Simulation summary

When HfZrSi₂O₈ (I-4) (uniaxially strained by +2% along [001], zero transverse strain) is calculated with DFT-PBE, the electron effective mass is 6.79 m_e.
When beta-quartz SiO₂ (biaxial ε∥ = +4.5%, (0001) plane) is calculated with DFT-PBEsol, the electron effective mass is 0.52 m_e. As measured, SiO2 (amorphous) has an electron mass of 0.5 m_e (film, tunnelling effective mass, thermally grown thin oxide, Fowler-Nordheim tunnelling).
When the scandium gallium oxide ScGaO₃ (C2/m) (uniaxially strained by -3% along [100], zero transverse strain) is calculated with DFT-PBEsol, the electron effective mass is 0.44 m_e.
When κ-Al₂O₃ (biaxial ε∥ = +2%, (001) plane) is calculated with DFT-PBEsol, the electron effective mass is 0.36 m_e.
We ran GFN1-xTB (tight binding) on a 2D sheet of platinum selenide PtSe₂ (uniaxial strain εyy = +1.2%, y in-plane and ⊥ shortest lattice vector) (remark: doubtful) and found that its electron effective mass is 0.46 m_e.
We ran DFT (LDA) on GeSi₃O₈ (C2) (uniaxially strained by -2.4% along [100], zero transverse strain) and found that its electron effective mass is 0.58 m_e.
When Zn₅S₂Se₃ (I-4m2) is calculated with PBE+D3(BJ), the electron effective mass is 0.13 m_e.
We ran GFN1-xTB (tight binding) on γ-CuI (F-43m) (+2% biaxial (111) strain at constant perpendicular cell length) and found that its electron effective mass is 0.18 m_e. Experimentally, unstrained CuI (γ, zincblende, F-43m) has an electron mass of 0.3 m_e.
When Al₄PSbAs₂ (I-4) (biaxial ε∥ = +1.6%, (110) plane) is calculated with DFT-PBEsol (remark: doubtful), the electron effective mass is 0.29 m_e.
When Hf3TiO8 (Amm2) (on the lattice of Hf3ZrO8) is calculated with DFT-PBEsol (remark: doubtful), the electron effective mass is 2.62 m_e.
We ran GFN1-xTB (tight binding) on TiO₂ (anatase) (+2.4% biaxial (001) strain at constant perpendicular cell length) (remark: doubtful) and found that its electron effective mass is 1.19 m_e. Experiment gives unstrained TiO2 (anatase, I41/amd) an electron mass of 1 m_e (approximate).
We ran DFT-PBE on MgCd2S3 (P63mc) (+2% biaxial strain in the (10-10) plane) and found that its electron effective mass is 0.17 m_e.
We ran DFT-r2SCAN on the tantalum niobium oxide TaNbO₅ (Pmc2₁) (biaxial ε∥ = -1.5%, (010) plane) and found that its electron effective mass is 0.81 m_e.
When the cesium thallium niobium bromide Cs₄TlNbBr₁₂ (R-3m) is calculated with DFT-PBE (remark: doubtful), the electron effective mass is 2.43 m_e.
We ran DFT-PBE on K2PtI6 (Fm-3m) and found that its electron effective mass is 0.35 m_e.
We ran rev-vdW-DF2 on the lead tin oxide PbSnO₃ (P4mm) and found that its electron effective mass is 0.26 m_e.